First-principles data

HSE06 gives Sr$_{2}$CoO$_{2}$Cl$_{2}$ (I4/mmm) a V/N of 18.0 Å^3/atom.
PBEsol+DMFT predicts that L21-Ni$_{2}$TiAl has a maximum PM-phase persistent d-shell moment of 0.111 Bohr magnetons, a max. d-shell μ$_{inst}$ of 1.605 Bohr magnetons and a quasiparticle mass renormalisation of 1.290.